According to LDA, dolomite CaMgC2O6 (R-3) (+1.5% uniaxial strain along [0001], other dimensions held) has an E(ε) − E(0) of 0.850 meV/atom and a uniaxial tensile stress (negative in compression) of 1.749 GPa.
At the PBEsol level, the Mg-Cd-Cu compound MgCdCu (P4/nmm, no. 129) shows a product of resistivity and electron mean free path along the c direction of 10.76 10⁻¹⁶ Ω m².
At the LDA level, niobium tungsten sulfide (NbWS4) (C2/m, no. 12) shows a formation enthalpy of -1.07 eV per atom.
According to PET-MAD-S 1.6 (machine-learned potential), ZrV2Ru3 (P4/mmm) has a frequency of the lowest Γ-point optical mode (negative values denote imaginary frequencies) of 68.28 cm⁻¹.
According to rVV10, thallium zirconium bromide (Tl2ZrBr6) (R-3, no. 148) has a theoretical E_gap of 2.42 eV.
At the PET-MAD-S 1.6 (machine-learned potential) level, In2GaAl3Sb6 (C222) shows a formation enthalpy of -0.24 eV per atom.
At the r²SCAN+D3(BJ)-ATM level, GeBiTe3 (R-3, no. 148) shows a frequency of the lowest Γ-point optical mode (negative values denote imaginary frequencies) of 29.95 cm⁻¹.
At the PBEsol+D3 level, Sr2AgAs (Fm-3m) shows a frequency of the lowest Γ-point optical mode (negative values denote imaginary frequencies) of 81.62 cm⁻¹.
At the HSE06 level, magnesium yttrium nitride (MgY3N) (Pm-3m, no. 221) (biaxially strained by +3% in the (001) plane) (remark: without LO-TO splitting) shows a highest Γ-point phonon frequency of 369 cm⁻¹.
According to PBEsol, Cu2CdSiS2Te2 (Fmm2) has a mean atomic volume of 22.7 Å³/atom.
At the PBEsol level, zinc tin telluride (Zn3SnTe4) (I-42m, no. 121) shows a frequency of the lowest Γ-point optical mode (negative values denote imaginary frequencies) of 23.28 cm⁻¹.
According to PET-MAD-S 1.6 (machine-learned potential), Zn4Se3Te (Cm) (remark: without LO-TO splitting) has a highest Γ-point phonon frequency of 212 cm⁻¹.
According to PET-OMAD-S (machine-learned potential), ReOs7 (P-6m2) has a S-wave velocity of the polycrystalline material of 3.156 km/s and a Debye temperature (elastic) of 433.5 K.
At the PET-MAD-S 1.6 (machine-learned potential) level, CsK2RbAu2P2 (Pm, no. 6) (biaxially strained by +2% in the (001) plane) shows a frequency of the lowest Γ-point optical mode (negative values denote imaginary frequencies) of 37.71 cm⁻¹.
At the PBEsol level, dipotassium ditelluride (Pbam, no. 55) shows a Debye temperature (elastic) of 163.9 K.
At the MACE-MPA-0+D3(BJ) (machine-learned potential) level, Cd3In2GaP3Se3 (Cm, no. 8) (at a pressure of 3 GPa) shows a frequency of the lowest Γ-point optical mode (negative values denote imaginary frequencies) of 39.00 cm⁻¹.